First-principles data

crystal	system	theory	remark	result
a free-standing (011) film of 8 cation layers cut from polar orthorhombic (Pca21) Hf0.5Zr0.5O2	polar axis c, Hf and Zr in alternate planes, with 1 × (NH2⁻ added on the positive face and H⁺ added on the negative face) per 37 Å² cell	HSE06 on r2SCAN+rVV10 geometries	this method missed its lab check; sensitive to the arrangement of H; the k-mesh can miss a band edge	ionisation energy (from the bulk band edge, polarization's positive face) 7.90 eV; ionisation energy (from the bulk band edge, polarization's negative face) 6.80 eV
(0001)-cut slab of B4 (wurtzite, P63mc) GaN with 4 cationic layers and vacuum on both sides	bare, faces named by its polarization as cut	r2SCAN+rVV10	not checked against measurements; the film left that phase as it relaxed, and what it became depends on the search; the k-mesh can miss a band edge	ionisation energy (polarization's positive face) 5.55 eV; ionisation energy (polarization's negative face) 5.54 eV; electron affinity (polarization's positive face) 2.79 eV; electron affinity (polarization's negative face) 2.78 eV; theoretical band gap (counting any surface states) 2.76 eV